DFT results

With r²SCAN, we obtain for ordered Ti₀.₅Zr₁.₅Ga (Fmm2, orthorhombic) (constrained to the HfZr₃Ga₂ lattice) a density of states within about 0.2 eV of the Fermi level of 1.041 states/eV per atom, a Drude plasma energy (mean over directions) of 3.578 eV and a resistivity times mean free path, ρλ (mean over directions) of 13.04 10⁻¹⁶ Ω m².
With HSE, we obtain for Ge2Sn4SiC (Amm2) a bulk modulus of 64 GPa.
Calculations on NbW₃S₈ (C2/m, monoclinic) with r2SCAN+D3(BJ) yield a density of states within about 0.4 eV of the Fermi level of 0.382 states/eV per atom and a highest zone-centre vibration of the computed cell of 402.0 cm⁻¹.
With GGA-PBEsol, we obtain for NaAg₃ZrSe₄ (P4̄3m, cubic) (ε_biax = -1% in the (111) plane) (remark: without LO-TO splitting) a highest zone-center phonon of 277 cm-1.
Calculations on HfSnPt₃Se₁₀ (P3m1, trigonal) (P = 1.5 GPa) with LDA+SOC yield a density of states within about 0.4 eV of the Fermi level of 0.212 states/eV per atom.
With HSE, we obtain for Li4AgAu3S4 (C2/m) (remark: without LO-TO splitting) a highest zone-center phonon of 387 cm-1.
Calculations on CdPb₃S₃Se (R3m, rhombohedral) with SevenNet-0 (machine-learned potential) yield a volume of 33.7 Å³/atom.
With r²SCAN, we obtain for Ca2CO4 (Pnma) (on the lattice of Ca2SiO4) a mean distance to the nearest neighbour of 1.683 Å and a mean distance from the C site to its 4 nearest neighbours of 1.428 Å.
With optB88-vdW, we obtain for MgYScPt₂ (I4̄m2, tetragonal) (ε_biax = +1% in the (001) plane) a computed band gap of 0.00 eV.
Calculations on TiRh₂Al (I4/mmm, tetragonal) with GGA-PBEsol yield a resistivity times mean free path, ρλ (in the basal plane) of 87.79 10⁻¹⁶ Ω m², a resistivity times mean free path, ρλ (along c) of 5.514 10⁻¹⁶ Ω m², a Poisson's ratio (Hill average) of 0.303, a longitudinal speed of sound in a polycrystal of 6.419 km/s, a transverse speed of sound in a polycrystal of 3.414 km/s and an elastic Debye temperature of 473.0 K.
With r²SCAN, we obtain for B4AlSb3As2 (Imm2) (+0.75% uniaxial strain along [001]) a lowest optical phonon at the zone centre (negative if imaginary) of 60.74 cm⁻¹.
Calculations on BaMn2BiAs (I4mm) with optB86b-vdW+SOC (remark: not the ground state) yield a magnetic moment of 0.86 μB/atom.
Calculations on Al₄N₃As (Pmm2, orthorhombic) with PBEsol+D3(BJ) yield a formation energy of -1.05 eV/atom.
With HSE, we obtain for LaSc₂Al₃ (P4/mmm, tetragonal) a computed band gap of 0.00 eV.
With HSE, we obtain for AuInTe₄ (C2/m, monoclinic) (ε_biax = +1.5% in the (001) plane) a computed band gap of 0.00 eV.
With vdW-DF2, we obtain for LaCuO₂ (Pmma, orthorhombic) a hole mass (harmonic mean over directions) of 1.297 m_e.
With PBEsol+SOC, we obtain for BaCaFe (P2₁/m, monoclinic) a magnetic moment of 0.74 μB/atom.
With r2SCAN+D3(BJ), we obtain for Cd2Hg3S3Se2 (Imm2) (remark: doubtful: the gap is so narrow that the bands may be inverted) a hole mass (harmonic mean over directions) of 0.091 m_e.
Calculations on CsBe₄P₃ (P4/mmm, tetragonal) (+2% axial strain in the [100] direction) with r²SCAN yield a volume of 17.4 Å³/atom.
Calculations on SrRh₂As₂ (I4/mmm, tetragonal) with GGA-PBEsol yield a volume of 19.3 Å³/atom.
With GW (G₀W₀@r2SCAN), we obtain for Ca2Zn4S5Se (P3m1) a computed band gap of 2.77 eV.
With r²SCAN, we obtain for Rb₂MgI₃Cl (Immm, orthorhombic) a formation energy of -1.79 eV/atom.
Calculations on ZrRuAl₂ (Cmcm, orthorhombic) with GGA-PBEsol yield a density of states within about 0.2 eV of the Fermi level of 0.884 states/eV per atom.
Calculations on GaAl2PAs2 (I-4m2) with LDA (remark: doubtful: it includes the strain energy of another functional's geometry) yield a formation energy of -0.47 eV/atom.